Compound, Space group, Functional, Energy of formation [eV per atom]
Ba2 Hf1 O6 Zr1, P4/mmm, r²SCAN, -3.63